Simulation summary

HSE predicts that CuNiZrSi2 (I-4m2, no. 119) (+1.2% strain applied along the [100] axis) has an electronic DOS in a window of about ±0.2 eV centered on the Fermi energy of 0.196 states/eV per atom, a strain energy of 1.189 meV atom⁻¹ and a stress along the uniaxial loading direction (positive for tension) of 2.437 GPa. LDA gives GaIn2Te2Se (P-3m1, no. 164) (-1.5% equibiaxial strain in (11-20)) (remark: doubtful) an electronic DOS in a window of about ±0.2 eV centered on the Fermi energy of 0.378 states/eV per atom. BEEF-vdW gives Ta2MoPd (P4/mmm) an electronic DOS in a window of about ±0.2 eV centered on the Fermi energy of 0.853 states/eV per atom, a mean magnitude of the group velocity on the Fermi surface of 4.115 10⁵ m/s, a G_H of 71.28 GPa, a Hill Young's modulus E_H of 191.7 GPa, a C11 of 315.0 GPa and a C12 of 168.0 GPa. HSE gives Sc3Si (P6_3/mmc, no. 194) (remark: doubtful: the k-mesh, or the interpolation on it, may be too coarse) an electronic DOS in a window of about ±0.2 eV centered on the Fermi energy of 1.017 states/eV per atom.